Computed values

Crystal	Space group	Theory	Largest atomic magnetic moment [μ_B]	net magnetization [T]	Energy of the lowest non-ferromagnetic order relative to the ferromagnetic state [meV per magnetic atom]
MgVSiO4	Pnma	r2SCAN meta-GGA	2.19	0.00	-148
KPdCrF6	R3	r2SCAN meta-GGA	2.46	0.44	21